Relaxed structures from a DFT study of CCOH adsorbed on Al/Ru-terminated RuAl(110)

They can include metastable forms and reference structures, such as a clean host or a free molecule. Learned potentials proposed many of the starting structures, and made any amorphous part.

A slab (Al32C2HORu32), relaxed in rev-vdW-DF2 with the first 32 atoms held:
68
Lattice="10.3674 0 0 -3.4558 9.7744 0 0 0 22.5" pbc="T T F"
Ru 0.864 1.222 6
Al 3.456 1.222 6
Ru 6.048 1.222 6
Al 8.639 1.222 6
Al 0 3.665 6
Ru 2.592 3.665 6
Al 5.184 3.665 6
Ru 7.776 3.665 6
Ru -0.864 6.109 6
Al 1.728 6.109 6
Ru 4.32 6.109 6
Al 6.912 6.109 6
Al -1.728 8.553 6
Ru 0.864 8.553 6
Al 3.456 8.553 6
Ru 6.048 8.553 6
Al 0 0 8.116
Ru 2.592 0 8.116
Al 5.184 0 8.116
Ru 7.776 0 8.116
Ru -0.864 2.444 8.116
Al 1.728 2.444 8.116
Ru 4.32 2.444 8.116
Al 6.912 2.444 8.116
Al -1.728 4.887 8.116
Ru 0.864 4.887 8.116
Al 3.456 4.887 8.116
Ru 6.048 4.887 8.116
Ru -2.592 7.331 8.116
Al 0 7.331 8.116
Ru 2.592 7.331 8.116
Al 5.184 7.331 8.116
Ru 0.844 1.234 10.229
Al 3.449 1.224 10.216
Ru 6.054 1.21 10.222
Al 8.631 1.21 10.228
Al 0.015 3.687 10.203
Ru 2.595 3.67 10.211
Al 5.184 3.665 10.204
Ru 7.792 3.651 10.235
Ru -0.86 6.114 10.209
Al 1.735 6.118 10.224
Ru 4.326 6.107 10.207
Al 6.918 6.107 10.217
Al 3.442 8.534 10.159
Al -1.729 8.554 10.203
Ru 0.86 8.558 10.207
Ru 6.032 8.556 10.221
Al 5.128 0.042 12.348
Al 6.842 2.44 12.321
Ru 4.293 2.484 12.302
Al -1.729 4.899 12.346
Ru 0.873 4.902 12.308
Al 3.434 4.941 12.345
Ru 6.04 4.872 12.303
Ru -2.551 7.331 12.304
Al 0.055 7.329 12.345
Ru 2.656 7.42 12.3
Al 6.922 9.725 12.31
Ru -0.885 9.763 12.305
Al 1.724 2.441 12.355
Ru -0.851 2.464 12.434
Al 5.241 7.306 12.355
Ru 4.282 9.736 12.425
C 8.456 1.173 13.715
C 9.168 2.155 14.342
O 9.346 2.493 15.609
H -0.434 3.275 15.641

A slab (Al32C2HORu32), relaxed in rev-vdW-DF2 with the first 32 atoms held:
68
Lattice="10.3674 0 0 -3.4558 9.7744 0 0 0 22.5" pbc="T T F"
Ru 0.864 1.222 6
Al 3.456 1.222 6
Ru 6.048 1.222 6
Al 8.639 1.222 6
Al 0 3.665 6
Ru 2.592 3.665 6
Al 5.184 3.665 6
Ru 7.776 3.665 6
Ru -0.864 6.109 6
Al 1.728 6.109 6
Ru 4.32 6.109 6
Al 6.912 6.109 6
Al -1.728 8.553 6
Ru 0.864 8.553 6
Al 3.456 8.553 6
Ru 6.048 8.553 6
Al 0 0 8.116
Ru 2.592 0 8.116
Al 5.184 0 8.116
Ru 7.776 0 8.116
Ru -0.864 2.444 8.116
Al 1.728 2.444 8.116
Ru 4.32 2.444 8.116
Al 6.912 2.444 8.116
Al -1.728 4.887 8.116
Ru 0.864 4.887 8.116
Al 3.456 4.887 8.116
Ru 6.048 4.887 8.116
Ru -2.592 7.331 8.116
Al 0 7.331 8.116
Ru 2.592 7.331 8.116
Al 5.184 7.331 8.116
Ru 0.878 1.219 10.222
Al 3.469 1.241 10.158
Ru 6.052 1.216 10.207
Al 8.64 1.221 10.204
Al -0.005 3.67 10.217
Ru 2.585 3.667 10.207
Al 5.177 3.655 10.224
Ru 7.772 3.661 10.21
Ru -0.882 6.124 10.231
Al 1.727 6.109 10.203
Ru 4.317 6.104 10.21
Al 6.897 6.088 10.203
Al 3.461 8.548 10.217
Ru 6.067 8.542 10.233
Al -1.719 8.565 10.228
Ru 0.856 8.565 10.221
Ru 7.792 0.012 12.304
Al -0.015 0.06 12.317
Ru 4.255 2.352 12.3
Al 6.853 2.446 12.345
Ru 9.458 2.451 12.303
Al 3.477 4.833 12.345
Ru 0.869 4.909 12.305
Ru 6.037 4.873 12.308
Al 0.055 7.338 12.313
Ru 2.61 7.29 12.303
Al 5.177 7.33 12.349
Ru 2.621 0.047 12.425
Al 1.668 2.479 12.351
Al -1.726 4.886 12.352
Ru 7.762 7.311 12.436
Al 1.776 9.728 12.353
C -1.678 8.697 13.717
C -2.372 7.702 14.345
H 7.212 6.597 15.646
O -2.6 7.402 15.613

A slab (Al32C2HORu32), relaxed in rev-vdW-DF2 with the first 32 atoms held:
68
Lattice="10.3674 0 0 -3.4558 9.7744 0 0 0 22.5" pbc="T T F"
Ru 0.864 1.222 6
Al 3.456 1.222 6
Ru 6.048 1.222 6
Al 8.639 1.222 6
Al 0 3.665 6
Ru 2.592 3.665 6
Al 5.184 3.665 6
Ru 7.776 3.665 6
Ru -0.864 6.109 6
Al 1.728 6.109 6
Ru 4.32 6.109 6
Al 6.912 6.109 6
Al -1.728 8.553 6
Ru 0.864 8.553 6
Al 3.456 8.553 6
Ru 6.048 8.553 6
Al 0 0 8.116
Ru 2.592 0 8.116
Al 5.184 0 8.116
Ru 7.776 0 8.116
Ru -0.864 2.444 8.116
Al 1.728 2.444 8.116
Ru 4.32 2.444 8.116
Al 6.912 2.444 8.116
Al -1.728 4.887 8.116
Ru 0.864 4.887 8.116
Al 3.456 4.887 8.116
Ru 6.048 4.887 8.116
Ru -2.592 7.331 8.116
Al 0 7.331 8.116
Ru 2.592 7.331 8.116
Al 5.184 7.331 8.116
Ru 0.869 1.222 10.205
Al 3.456 1.212 10.172
Ru 6.056 1.241 10.242
Al 8.653 1.212 10.196
Al 0.003 3.668 10.213
Ru 2.606 3.667 10.23
Al 5.189 3.662 10.229
Ru 7.761 3.651 10.242
Ru -0.863 6.11 10.201
Al 1.718 6.116 10.207
Ru 4.323 6.095 10.23
Al 6.92 6.112 10.172
Al 3.454 8.549 10.213
Ru 6.049 8.548 10.205
Al -1.727 8.552 10.236
Ru 0.863 8.552 10.201
Al 5.243 0.002 12.315
Ru 2.664 0.076 12.299
Ru -0.832 2.386 12.292
Al 8.658 4.83 12.315
Ru 0.83 4.933 12.312
Al 3.371 4.948 12.31
Ru 7.727 7.237 12.299
Ru 2.537 7.348 12.312
Al -0.059 7.372 12.344
Al -3.372 9.715 12.346
Ru 4.384 9.764 12.292
Al 7.012 2.373 12.395
Al 1.677 2.49 12.354
Ru 4.237 2.47 12.388
Ru 5.996 4.957 12.389
Al 5.122 7.364 12.352
C 5.75 3.265 13.563
C 4.643 4.046 13.844
O 4.224 4.342 15.114
H 3.427 4.907 15.074

A slab (Al32C2HORu32), relaxed in rev-vdW-DF2 with the first 32 atoms held:
68
Lattice="10.3674 0 0 -3.4558 9.7744 0 0 0 22.5" pbc="T T F"
Ru 0.864 1.222 6
Al 3.456 1.222 6
Ru 6.048 1.222 6
Al 8.639 1.222 6
Al 0 3.665 6
Ru 2.592 3.665 6
Al 5.184 3.665 6
Ru 7.776 3.665 6
Ru -0.864 6.109 6
Al 1.728 6.109 6
Ru 4.32 6.109 6
Al 6.912 6.109 6
Al -1.728 8.553 6
Ru 0.864 8.553 6
Al 3.456 8.553 6
Ru 6.048 8.553 6
Al 0 0 8.116
Ru 2.592 0 8.116
Al 5.184 0 8.116
Ru 7.776 0 8.116
Ru -0.864 2.444 8.116
Al 1.728 2.444 8.116
Ru 4.32 2.444 8.116
Al 6.912 2.444 8.116
Al -1.728 4.887 8.116
Ru 0.864 4.887 8.116
Al 3.456 4.887 8.116
Ru 6.048 4.887 8.116
Ru -2.592 7.331 8.116
Al 0 7.331 8.116
Ru 2.592 7.331 8.116
Al 5.184 7.331 8.116
Al 3.447 1.223 10.22
Ru 6.04 1.228 10.207
Al 8.629 1.211 10.216
Al 0.007 3.678 10.217
Ru 2.606 3.68 10.193
Al 5.191 3.674 10.209
Ru 7.782 3.661 10.214
Ru -0.872 6.113 10.208
Al 1.723 6.115 10.21
Ru 4.315 6.112 10.207
Al 6.905 6.099 10.208
Ru 6.039 8.535 10.193
Al -1.732 8.56 10.219
Ru 0.853 8.56 10.224
Al 3.448 8.554 10.21
Ru 0.854 1.228 10.27
Al 5.143 0.006 12.327
Al 6.959 2.443 12.325
Ru 4.376 2.469 12.293
Al 1.82 2.587 12.328
Al -1.71 4.841 12.325
Ru 0.861 4.941 12.302
Al 3.46 4.903 12.34
Ru 6.053 4.884 12.313
Ru 2.589 7.333 12.307
Al 5.171 7.322 12.34
Ru 7.77 7.268 12.292
Al -0.019 7.367 12.327
Al 6.806 9.638 12.329
Ru 4.266 9.759 12.301
Ru 2.501 0.064 12.414
Ru -0.801 2.396 12.389
C 1.307 0.908 13.618
C 0.211 1.676 14.004
O -0.096 1.886 15.301
H 9.468 2.442 15.329

A slab (Al32C2HORu32), relaxed in rev-vdW-DF2 with the first 32 atoms held:
68
Lattice="10.3674 0 0 -3.4558 9.7744 0 0 0 22.5" pbc="T T F"
Ru 0.864 1.222 6
Al 3.456 1.222 6
Ru 6.048 1.222 6
Al 8.639 1.222 6
Al 0 3.665 6
Ru 2.592 3.665 6
Al 5.184 3.665 6
Ru 7.776 3.665 6
Ru -0.864 6.109 6
Al 1.728 6.109 6
Ru 4.32 6.109 6
Al 6.912 6.109 6
Al -1.728 8.553 6
Ru 0.864 8.553 6
Al 3.456 8.553 6
Ru 6.048 8.553 6
Al 0 0 8.116
Ru 2.592 0 8.116
Al 5.184 0 8.116
Ru 7.776 0 8.116
Ru -0.864 2.444 8.116
Al 1.728 2.444 8.116
Ru 4.32 2.444 8.116
Al 6.912 2.444 8.116
Al -1.728 4.887 8.116
Ru 0.864 4.887 8.116
Al 3.456 4.887 8.116
Ru 6.048 4.887 8.116
Ru -2.592 7.331 8.116
Al 0 7.331 8.116
Ru 2.592 7.331 8.116
Al 5.184 7.331 8.116
Ru 0.874 1.215 10.224
Al 3.459 1.214 10.219
Ru 6.056 1.24 10.193
Al 8.646 1.22 10.21
Al 0.004 3.659 10.21
Ru 2.599 3.661 10.207
Al 5.189 3.676 10.208
Ru 7.78 3.662 10.207
Ru -0.879 6.095 10.193
Al 1.72 6.097 10.217
Ru 4.313 6.114 10.214
Al 6.903 6.1 10.209
Ru 6.054 8.547 10.207
Al -1.72 8.552 10.22
Al 3.465 8.564 10.216
Ru 0.873 8.546 10.27
Ru 7.826 0.014 12.302
Al 5.286 0.136 12.328
Ru -0.862 2.443 12.306
Al 1.746 2.409 12.326
Ru 4.324 2.507 12.292
Al 6.924 2.452 12.34
Ru 0.865 4.833 12.302
Al 3.436 4.934 12.325
Ru 6.04 4.89 12.313
Al 8.633 4.873 12.34
Al -0.094 7.188 12.328
Al 5.135 7.331 12.325
Ru 7.717 7.307 12.293
Al -3.417 9.769 12.327
Ru 2.527 7.378 12.39
Ru -0.776 9.712 12.413
C 0.416 8.867 13.618
C 1.508 8.092 14.003
H 2.606 7.311 15.33
O 1.808 7.875 15.301
